DFT (PBEsol) gives cubic MoV$_{4}$Ti (F$\bar{4}$3m, No. 216) a lowest optical phonon frequency at Γ (imaginary shown as negative) of 169.2 cm⁻¹.
r2SCAN meta-GGA gives CaSiF6 (R-3) (-2% uniaxial strain along [0001]) (remark: doubtful: the pseudopotential, basis or grid may have caused an error) a strain energy of 0.335 meV atom⁻¹.
r2SCAN meta-GGA gives Pd4NiAgSn2 (Pmmm) an average DOS within approximately ±0.2 eV of the Fermi level of 0.439 states/eV per atom.
r2SCAN meta-GGA gives monoclinic Be$_{2}$Hg$_{2}$S$_{3}$Te (Cm, No. 8) an enthalpy of formation of -0.49 eV per atom.
r2SCAN meta-GGA predicts that monoclinic GaCd$_{2}$LiSe$_{3}$S (Cc, No. 9) has an electron effective mass m* of 0.19 m_0.
r2SCAN meta-GGA predicts that ZnSnSb2 (I-42d) (-2% biaxial strain in the (110) plane) has a strain energy of 8.063 meV atom⁻¹ and an average in-plane stress (tensile positive) of -2.082 GPa.
ωB97X predicts that tetragonal Li$_{2}$RbTlTe$_{2}$ (P4mm, No. 99) (at the lattice parameters of CsRbLi$_{2}$Te$_{2}$) has a theoretical band gap of 5.98 eV.
DFT (PBEsol) gives rhombohedral InCu$_{5}$F$_{8}$ (R$\bar{3}$m, No. 166) a theoretical band gap of 0.00 eV.
r2SCANh gives Sn3HfS3Se5 (P3m1) a strong-absorption edge at α = 10 × 10⁴ cm⁻¹ of 2.567 eV, a reflectance (589 nm) of 28.61 %, a refractive index at a wavelength of 589 nm of 3.299, an extinction coefficient at 589 nm of 0.051, a refractive index at a wavelength of 193 nm of 2.524 and an extinction coefficient at 193 nm of 2.188.
LAK gives BaLu2O4 (Fd-3m) (remark: doubtful: it includes the strain energy of another functional's geometry) an enthalpy of formation of -3.58 eV per atom.
PET-OMat-S (machine-learned potential) predicts that monoclinic VNbZnO$_{6}$ (Cm, No. 8) (+2% uniaxial deformation along [100]) has a strain energy of 1.627 meV atom⁻¹ and a tension-positive uniaxial stress of 2.099 GPa.
DFT (PBEsol) predicts that rhombohedral CrV$_{2}$TiN$_{4}$ (R3m, No. 160) has a cell volume per atom of 8.6 Å3/atom.
r2SCAN+D3(BJ) gives monoclinic In$_{4}$S$_{2}$Se$_{3}$Te (Pm, No. 6) (4.5 GPa) (remark: doubtful: the gap is so narrow that the bands may be crossed or inverted) a theoretical minimum direct band gap of 0.320 eV.
DFT (PBEsol) predicts that C15 Pt$_{2}$Ca (at the lattice parameters of CaRh$_{2}$) has a lowest optical phonon frequency at Γ (imaginary shown as negative) of 69.30 cm⁻¹.
DFT (PBEsol) predicts that cubic GaFeMn$_{6}$O$_{2}$ (Fm$\bar{3}$m, No. 225) (remark: doubtful: the run may have ended in a false, metastable or unconverged electronic or spin state) has an enthalpy of formation of -0.30 eV per atom.
r2SCAN-L predicts that monoclinic Sn$_{2}$Ag$_{3}$Cu$_{3}$Sb$_{2}$ (Pm, No. 6) (remark: doubtful) has an average DOS within approximately ±0.2 eV of the Fermi level of 0.410 states/eV per atom.
HSE06 hybrid DFT gives tetragonal ScAuTe$_{2}$ (I$\bar{4}$2d, No. 122) a volumetric mass density of 6.223 g/cm3, a nearest-neighbor distance averaged over all atoms of 2.774 Å, a unit-cell edge length a of 6.357 Å, a cell length c of 13.13 Å and an average Au-site bond length (4 nearest neighbors) of 2.765 Å.
HSE06 hybrid DFT predicts that trigonal Cd$_{3}$Mg$_{3}$S$_{4}$Se$_{2}$ (P3m1, No. 156) ((0001) biaxial strain, ε = -3%) has a theoretical band gap of 2.21 eV.
DFT (PBEsol) gives Sn3Ge2Si3 (P3m1) (at 2 GPa) a theoretical band gap of 0.00 eV.
r2SCAN meta-GGA gives trigonal Co$_{5}$Ir$_{2}$Pt$_{3}$ (P3m1, No. 156) ((0001)-plane biaxial strain: +2.25%, cell clamped out of plane) a total magnetic moment per atom of 1.17 Bohr magnetons per atom.
PBEsol+SOC predicts that Co4EuP3 (P4/mmm) has a total magnetic moment per atom of 0.85 Bohr magnetons per atom.
vdW-DF-cx gives a two-dimensional crystal of SnGeTe$_{4}$ (remark: doubtful) an average DOS within approximately ±0.2 eV of the Fermi level of 0.611 states/eV per atom.
DFT-LDA gives monoclinic GeSb$_{2}$SeTe$_{3}$ (Pm, No. 6) ((001) biaxial strain, ε = -1%) a theoretical band gap of 0.16 eV.
r2SCAN meta-GGA predicts that cubic Ga$_{4}$LaCa (F$\bar{4}$3m, No. 216) (at the lattice parameters of CaLaAl$_{4}$) has a nearest-neighbor distance averaged over all atoms of 3.013 Å and an average Ga-site bond length (6 nearest neighbors) of 2.850 Å.